Simulation summary

We ran WC on Y2TiN3 in Cmmm (remark: doubtful: it includes the strain energy of another functional's geometry) and found that its formation energy is -1.95 eV atom⁻¹.